DFT results

When MnAu3Cd intermetallic (#11) is calculated with HISS, the calculated band gap is 0.0 eV.

We ran rev-vdW-DF2 on HfTiSnS6 (R-3) (R-3 order with 100% unlike pairs) and found that its formation energy is -1.2 eV/atom.

When Cs2HKO8S2 (#12) is calculated with r2SCAN+D3(BJ)-ATM (remark: without LO-TO splitting), the highest zone-center phonon frequency is 1601 cm-1.

When the tantalum phosphide TaP (#63) is calculated with r2SCAN meta-GGA, the density of states within about 0.2 eV of the Fermi level is 0.390 states/eV per atom and the mean Fermi velocity is 5.602 10⁵ m/s.

We ran r2SCAN+SOC on NbMo intermetallic (#12) and found that its volume is 17 Å³/atom.

We ran PET-OMat-S (machine-learned potential) on Hg3MgSe2Te2 (R3m) and found that its bulk modulus is 37 GPa.

We ran rVV10 on MnSe4Si (#12) and found that its bulk modulus is 41 GPa.

We ran SOGGA on Mn2CoPd3 (Cmmm) (on the lattice of Mn2CoNi3) and found that its net magnetic moment is 1.0 μB/atom.

We ran DFT (PBEsol) on Rb2K2ZnBi2 (R-3m) (on the lattice of Cs2K2ZnBi2) and found that its elastic constant C33 is 27.28 GPa, its elastic constant C44 is 2.10 GPa, its Poisson's ratio (Hill average) is 0.296, its longitudinal speed of sound in a polycrystal is 2.071 km/s, its transverse speed of sound in a polycrystal is 1.115 km/s and its elastic Debye temperature is 102.4 K.

When SrCaIr3Rh (R-3m) (R-3m order with 25% unlike pairs) is calculated with r2SCAN meta-GGA, the calculated band gap is 0.0 eV.

We ran OFR2 on hexagonal Sb2Te (#164) ([11-20] axis strained uniaxially by +1.5%) and found that its density of states within about 0.2 eV of the Fermi level is 0.067 states/eV per atom.

When C2Sn2TiZr3 (#156) ([11-20] axis strained uniaxially by +1.2%) is calculated with r2SCAN meta-GGA, the density of states within about 0.2 eV of the Fermi level is 0.411 states/eV per atom, the energy relative to the unstrained cell is 1.427 meV/atom and the uniaxial stress, positive in tension is 2.313 GPa.